DFT results

Within DFT-r2SCAN, interstitial H at the coincidence interface of C54 TiSi2(001) with N-terminated wurtzite AlN(000-1) (most stable interstitial site, one solute atom per 0.79 nm², matched at 4:9 surface cells, rotated by 0.1°, AlN strained by 2.5% and 1.9%, with a the shortest axis and c the longest) (remark: not checked against measurements; an idealized interface, with no sites tried inside the AlN) is found to have a segregation energy, E$_{seg}$, with the solute at an interstitial site in bulk TiSi$_{2}$ as reference (negative for attraction) of -0.73 eV.